Computed values

crystal & symmetry & system & functional & remark & result & measured \\
\hline
gray selenium (Se) & - & - & r²SCAN+D3(BJ) & doubtful: it relaxed to a cell whose proportions differ from the given one's by over 8% & directional harmonic mean hole mass ⟨1/mh*⟩⁻¹ 0.382 m_e & hole mass 1.4 m_e (trigonal, density-of-states) \\
GaAl2N3 & Cm & -3.6% uniaxial strain along [100], other dimensions held & GLLB-SC & - & directional harmonic mean hole mass ⟨1/mh*⟩⁻¹ 0.684 m_e & - \\
GaInO3 & R32 & - & r²SCAN & doubtful & directional harmonic mean hole mass ⟨1/mh*⟩⁻¹ 2.528 m_e & - \\
AlScHf2O7 & C2 & - & RPBE & doubtful & directional harmonic mean hole mass ⟨1/mh*⟩⁻¹ 2.529 m_e & - \\
ordered Hf0.5Zr0.5S2 & P-3m1 & -3% uniaxial strain along [1-100] & PBE+D3(BJ) & - & directional harmonic mean hole mass ⟨1/mh*⟩⁻¹ 0.485 m_e; ΔE vs. the undeformed cell 8.899 meV atom⁻¹; uniaxial stress σ (positive in tension) -4.249 GPa & - \\
O6Si2Sn & C2 & +2.4% biaxial strain in the (100) plane, other dimensions held & GGA-PBEsol & doubtful & directional harmonic mean hole mass ⟨1/mh*⟩⁻¹ 3.362 m_e & - \\
ordered Ga0.5Al0.5N & P3m1 & +1% biaxial strain in the (0001) plane, other dimensions held & GGA-PBE & - & directional harmonic mean hole mass ⟨1/mh*⟩⁻¹ 0.996 m_e & - \\
InNbO6Pb2 & P4/mmm & - & GGA-PBEsol & doubtful & directional harmonic mean hole mass ⟨1/mh*⟩⁻¹ 0.669 m_e & - \\
InAlO3 & R-3c & - & LDA & - & directional harmonic mean hole mass ⟨1/mh*⟩⁻¹ 1.819 m_e & - \\
ordered Ge0.125Si0.875 & R3m & - & GGA-PBEsol & - & directional harmonic mean hole mass ⟨1/mh*⟩⁻¹ 0.200 m_e & - \\
B6N5P & Amm2 & - & rev-vdW-DF2 & doubtful & directional harmonic mean hole mass ⟨1/mh*⟩⁻¹ 0.435 m_e & - \\
ordered AlSe0.75S0.25 & P3m1 & - & LDA & - & directional harmonic mean hole mass ⟨1/mh*⟩⁻¹ 0.421 m_e & - \\
MoS2Te2W & - & 2D slab, +4.8% biaxial strain in its plane & GGA-PBEsol & - & directional harmonic mean hole mass ⟨1/mh*⟩⁻¹ 3.106 m_e; ΔE vs. the undeformed cell 53.40 meV atom⁻¹; average in-plane stress (tensile positive) 5.291 N/m & - \\
As2MgO7Zn & C2 & C2 order with 33% unlike pairs & PBEsol+D3 & - & directional harmonic mean hole mass ⟨1/mh*⟩⁻¹ 3.431 m_e & - \\
RbNa5S6 & Amm2 & +3% biaxial strain in the (010) plane & WC & - & directional harmonic mean hole mass ⟨1/mh*⟩⁻¹ 1.248 m_e; ΔE vs. the undeformed cell 5.283 meV atom⁻¹; average in-plane stress (tensile positive) 1.073 GPa & - \\
ordered Ga0.8Al0.2As & Cm & -1% uniaxial strain along [010] & GGA-PBE & - & directional harmonic mean hole mass ⟨1/mh*⟩⁻¹ 0.077 m_e; ΔE vs. the undeformed cell 0.755 meV atom⁻¹; uniaxial stress σ (positive in tension) -1.037 GPa & - \\